DFT results

The band of the wag of PH2 bonded to Si (one mode per cell) at the reacting site after the step PH3(g) → PH2* + H* (at the two atoms of one dimer (bare Si and bare Si)) on clean Si(001)-2×1 (2.4 nm² cell) was studied in r2SCAN+rVV10 (remark: not checked against measurements; this method's intensities are noisy on Si and Ge, and weak ones by twofold or more; the product may have lower forms), where its IR intensity per cell from the dynamic dipole normal to the surface equals 1.3 km/mol.
The band of the bend of OH bonded to Si (the 2nd highest in wavenumber of 3 such; one mode per cell) at the reacting site after the step O-SiH2I* + H2O → O-SiH2(OH)* + HI (earlier: SiH2I2 binds at O-H and loses I as HI) on SiO2(101) (α-cristobalite, 4.9 single silanols/nm²) (1.6 nm² cell) was studied in r2SCAN+rVV10 (remark: not checked against measurements; the product may have lower forms), where its IR intensity per cell from the dynamic dipole normal to the surface equals 25 km/mol.